Calculated properties

[PBE+U] BaSrHf2O6 [Imm2]: calculated bandgap energy = 3.91 eV
[LAK] Zr2TiPtSi4 [Pm], -3% biaxial strain in the (001) plane, other dimensions held: calculated bandgap energy = 0.00 eV